Computed values

When CClLaN₂ in P2₁/m (-1.2% biaxial strain in the (001) plane) is calculated with PBEsol (remark: without LO-TO splitting), the highest zone-center phonon is 2083 cm⁻¹.